Computed values

r²SCAN gives AlB2-type MnB2 an elastic shear modulus of 165 GPa and an E of 387 GPa.